nitrided SiO2 on the polar faces of 4H-SiC, Si atom (bonded to 2 O at 1.58 to 1.59 Å and 1 C at 1.82 Å; 2.2 Å from the defect's centre; 1.2 Å into the amorphous SiO2 from the interface at the C face (000-1) of 4H-SiC) at an O vacancy (charge +2; 1.5 Å into the amorphous SiO2 from the interface at the C face (000-1) of 4H-SiC) in a stack by HSE06 hybrid DFT (remark: one small model of the interface) → intrinsic-atomic-orbital (IAO) charge of Si (ground state) 1.64 e
SiO2 on Si(111), Si atom (bonded to 1 H at 1.47 Å and 3 O at 1.63 to 1.65 Å; 1.6 Å from the defect's centre; 2.6 Å into the amorphous SiO2 from the interface) at an O dangling bond (backed by one Si) (charge +1; 4.2 Å into the amorphous SiO2 from the interface) in a stack by HSE06 hybrid DFT (remark: one small model of the interface; atoms move off their sites; the defect has rebonded away from its first site) → intrinsic-atomic-orbital (IAO) charge of Si (ground state) 1.59 e